Q: What does MACE-MPA-0 (machine-learned potential) give for CrMoSi4C6 (space group P3m1, trigonal) (remark: without LO-TO splitting)?
A: The highest-frequency Γ mode without LO–TO splitting is 717 cm-1.

Task: estimate the r²SCAN result for RbIrS2 (space group R-3m, rhombohedral).
Answer: cell volume per atom 21.1 Å³ per atom

Task: estimate the PET-MAD-S 1.6 (machine-learned potential) result for SrBaF4 (space group R-3m, rhombohedral).
Answer: B_0 66 GPa

Q: What does r²SCAN give for Mo2IrSi3 (space group P4/mmm, tetragonal) (+1% biaxial strain parallel to (110))?
A: The cell volume per atom is 13.6 Å³ per atom.

Q: What does GGA-PBEsol give for Pd4SiGe3 (space group Pmm2, orthorhombic)?
A: The cell volume per atom is 19.3 Å³ per atom.

Q: What does HISS give for Ta2AsP (space group Imm2, orthorhombic)?
A: The cell volume per atom is 16.2 Å³ per atom.

Q: What does r²SCAN give for Li5CdCu4 (space group Cmmm, orthorhombic)?
A: The E_form is -0.03 eV atom⁻¹.

Task: estimate the AM05 result for BaTa2P2 (space group I4/mmm, tetragonal) (constrained to the BaV2P2 lattice).
Answer: calculated energy band gap 0.00 eV

Task: estimate the GGA-PBEsol result for Ca2AgAuO4 (space group C2/m, monoclinic).
Answer: B_0 104 GPa

Q: What does MACE-MPA-0 (machine-learned potential) give for TiRuCN (space group Pmm2, orthorhombic)?
A: The lowest zone-centre optic mode frequency (negative when imaginary) is 113.7 cm-1.

Q: What does GGA-PBEsol give for CaLa2Ir (space group R3m, rhombohedral) (at p = 6 GPa)?
A: The cell volume per atom is 29.7 Å³ per atom.

Q: What does mBJ give for SnPbCl4 (space group P-1)?
A: The calculated energy band gap is 3.82 eV.

Task: estimate the MACE-MPA-0 (machine-learned potential) result for AgSc2AsSe2 (space group I-4m2, tetragonal) (+1% strain applied along the [100] axis).
Answer: cell volume per atom 28.8 Å³ per atom

Task: estimate the r²SCAN result for AgHg2InTe2Se2 (space group Fmm2).
Answer: mean bond length at the Te site for 4-fold coordination 2.804 Å

Task: estimate the HSE result for TaRu2Si (space group P4/mmm, tetragonal) (constrained to the WRu2Si lattice).
Answer: DOS within ~0.2 eV of E_F 0.544 states/eV per atom and mean magnitude of the group velocity on the Fermi surface 5.768 10⁵ m/s

Task: estimate the GGA-PBEsol result for VMoN2 (space group Pnnm, orthorhombic).
Answer: B_0 367 GPa